First-principles data

formula	space group	system	theory	remark	result
ZrPtS4	C2/m	-1.6% uniaxial strain along [001]	SCAN	-	directional harmonic mean hole mass ⟨1/m_h*⟩⁻¹ 0.699 mₑ
LiAgCO3	Pm	-	PBE	-	effective mass of electrons 0.73 mₑ
BaCo2O3	Cmmm	-	PBE+U	-	maximum spin magnetic moment on a single atom 2.560 Bohr magnetons
BaCrAlO4	C2	-	r²SCAN	-	magnetization M 0.4 μB/atom
ZrS2	-	nanosheet, +1.5% uniaxial strain along the shortest lattice vector	PBE0@PBE	-	calculated band gap E_g 2.9 eV
Ru3AuAlB7	Pm	ε_biax = -2% in the (001) plane	PET-MAD-S 1.6 (machine-learned potential)	-	volume 10 Å³/atom
Sc3YAlN5	R3m	-	MACE-MPA-0 (machine-learned potential)	without LO-TO splitting	highest phonon wavenumber at q = 0 (without LO–TO splitting) 649 1/cm
tetragonal LiInO2	-	at 20 GPa	PBEsol	without LO-TO splitting	highest phonon wavenumber at q = 0 (without LO–TO splitting) 622 1/cm